DFT results

- amorphous InGaZnO_x (In/Ga/Zn molar ratio 2/1/2), O atom (bonded to 1 In, 1 Ga and 2 Zn; 3.32 Å from the defect) at an O vacancy holding two H (charge +2; as one H on metal and a hydroxyl; the missing O was bonded to 2 In and 1 Zn; nearest metals In at 1.8 Å, Zn at 2.5 Å, Zn at 2.7 Å, In at 2.8 Å and Zn at 3.2 Å): DFT-r2SCAN (remark: such values missed their lab check; a learned potential made the glass; the structure isn't a minimum in HSE06; includes a lasting rearrangement of the glass) C_Q(¹⁷O) 1.73 MHz, electric field gradient asymmetry parameter 0.42
- amorphous Ga-Zn oxide (Ga:Zn = 2:1), O atom (bonded to 1 Ga and 2 Zn at 1.81 to 2.04 Å), defect-free, quenched sample 7: HSE06 on r2SCAN geometries (remark: such values missed their lab check; a learned potential made the glass; the sign means little, as η is near 1) C_Q(¹⁷O) 3.49 MHz
- amorphous In-Zn mixed oxide with a molar In-to-Zn ratio of 1:3, O atom (bonded to 1 In and 3 Zn; 2.76 Å from the defect) at interstitial H (charge -1; as H on metal; nearest metals In at 1.8 Å, Zn at 2.5 Å, Zn at 2.6 Å, Zn at 2.7 Å and Zn at 3.2 Å): LAK on r2SCAN geometries (remark: such values missed their lab check; a learned potential made the glass; usually not the lowest form at this charge) C_Q(¹⁷O) 1.52 MHz
- amorphous In-Ga mixed oxide with a molar In-to-Ga ratio of 1:2, O atom (bonded to 1 In and 1 Ga; 2.58 Å from the defect) at interstitial H (charge -1; as H on metal; nearest metals In at 1.9 Å, In at 2.0 Å, Ga at 3.2 Å, Ga at 3.2 Å and In at 3.5 Å): DFT-r2SCAN (remark: such values missed their lab check; a learned potential made the glass; usually not the lowest form at this charge; includes a lasting rearrangement of the glass) C_Q(¹⁷O) -6.21 MHz, electric field gradient asymmetry parameter 0.49
- amorphous In-Ga-Zn oxide (In:Ga:Zn = 1:4:1), O atom (bonded to 3 Ga at 1.86 to 2.07 Å), defect-free, quenched sample 5: HSE06 on r2SCAN geometries (remark: such values missed their lab check; a learned potential made the glass) C_Q(¹⁷O) 5.28 MHz
- amorphous In-Ga-Zn oxide (In:Ga:Zn = 5:1:3), O atom (bonded to 2 Ga and 2 Zn; 2.64 Å from the defect) at interstitial H (charge -1; as H on metal; nearest metals Zn at 1.7 Å, Zn at 1.9 Å, In at 2.3 Å, Ga at 2.4 Å and Zn at 3.1 Å): HSE06 on r2SCAN geometries (remark: such values missed their lab check; a learned potential made the glass; usually not the lowest form at this charge) C_Q(¹⁷O) 3.10 MHz
- amorphous In-Ga oxide (In:Ga = 1:1), O atom (bonded to 1 In and 3 Ga at 1.95 to 2.33 Å), defect-free, quenched sample 5: DFT-r2SCAN (remark: such values missed their lab check; a learned potential made the glass) C_Q(¹⁷O) 2.73 MHz, electric field gradient asymmetry parameter 0.50
- amorphous In-Zn mixed oxide with a molar In-to-Zn ratio of 1:5, O atom (bonded to 1 In and 3 Zn; 3.66 Å from the defect) at an O vacancy with one H 3.5 Å away (charge -1; as H on metal; the missing O was bonded to 1 In and 3 Zn; the metals nearest to the vacant site are In at 1.6 Å, Zn at 1.9 Å, Zn at 2.6 Å, Zn at 2.6 Å and Zn at 3.0 Å): DFT-r2SCAN (remark: such values missed their lab check; a learned potential made the glass; metals trap two of the electrons, and in HSE06 such forms are almost never as stable as charge +1; includes a lasting rearrangement of the glass) C_Q(¹⁷O) 3.21 MHz, electric field gradient asymmetry parameter 0.24
- amorphous InGaZnO_x (In/Ga/Zn molar ratio 2/1/3), O atom (bonded to 2 In and 2 Zn; 3.90 Å from the defect) at interstitial H (charge -1; as a hydroxyl; nearest metals Zn at 2.5 Å, Ga at 2.7 Å, Zn at 2.7 Å, In at 2.9 Å and In at 2.9 Å): LAK on r2SCAN geometries (remark: such values missed their lab check; a learned potential made the glass; it may ionize in a larger cell; metals trap two of the electrons, and in HSE06 such forms are almost never as stable as charge +1; includes a lasting rearrangement of the glass) C_Q(¹⁷O) -1.82 MHz
- amorphous Ga-Zn oxide (Ga:Zn = 5:1), O atom (bonded to 2 Ga and 1 Zn at 1.84 to 1.95 Å), defect-free, quenched sample 4: DFT-r2SCAN (remark: such values missed their lab check; a learned potential made the glass) C_Q(¹⁷O) 5.65 MHz, electric field gradient asymmetry parameter 0.25
- amorphous In-Ga mixed oxide with a molar In-to-Ga ratio of 1:5, O atom (bonded to 1 In and 2 Ga; to 2 In and 2 Ga without the defect; 3.22 Å from the defect) at an O vacancy (charge +2; the missing O was bonded to 3 Ga; nearest metals Ga at 2.1 Å, Ga at 2.5 Å, Ga at 2.8 Å, Ga at 3.1 Å and Ga at 3.2 Å): LAK on r2SCAN geometries (remark: such values missed their lab check; a learned potential made the glass) C_Q(¹⁷O) 4.29 MHz
- amorphous In-Ga-Zn oxide (In:Ga:Zn = 10:1:1), O atom (bonded to 3 In and 1 Zn; to 4 In without the defect; 3.87 Å from the defect) at interstitial H (charge +1; as a hydroxyl; nearest metals Zn at 2.5 Å, In at 2.8 Å, In at 2.9 Å, In at 2.9 Å and In at 3.0 Å): LAK on r2SCAN geometries (remark: such values missed their lab check; a learned potential made the glass) C_Q(¹⁷O) -2.19 MHz
- amorphous In-Ga mixed oxide with a molar In-to-Ga ratio of 2:1, O atom (bonded to 3 In; 2.97 Å from the defect) at an O vacancy holding one H (charge +1; as H on metal; the missing O was bonded to 2 In and 1 Ga; nearest metals Ga at 2.0 Å, In at 2.1 Å, In at 2.2 Å, In at 3.4 Å and In at 3.6 Å): LAK on r2SCAN geometries (remark: such values missed their lab check; a learned potential made the glass; includes a lasting rearrangement of the glass) C_Q(¹⁷O) 5.58 MHz
- amorphous InGaZnO_x (In/Ga/Zn molar ratio 2/3/1), O atom (bonded to 3 In and 1 Zn; 2.94 Å from the defect) at interstitial H (charge -1; as H on metal; nearest metals In at 1.8 Å, In at 2.1 Å, Ga at 2.7 Å, Ga at 2.8 Å and In at 3.2 Å): LAK on r2SCAN geometries (remark: such values missed their lab check; a learned potential made the glass; the structure isn't a minimum in HSE06; usually not the lowest form at this charge; includes a lasting rearrangement of the glass) C_Q(¹⁷O) -2.66 MHz
- amorphous In-Ga-Zn oxide (In:Ga:Zn = 3:2:1), O atom (bonded to 3 In and 1 Ga at 1.96 to 2.32 Å), defect-free, quenched sample 4: DFT-r2SCAN (remark: such values missed their lab check; a learned potential made the glass) C_Q(¹⁷O) 2.24 MHz, electric field gradient asymmetry parameter 0.75
- amorphous In2O3, O atom (bonded to 4 In at 2.11 to 2.34 Å), pristine, quenched model 6: DFT-r2SCAN (remark: such values missed their lab check; a learned potential made the glass) C_Q(¹⁷O) 4.42 MHz, electric field gradient asymmetry parameter 0.22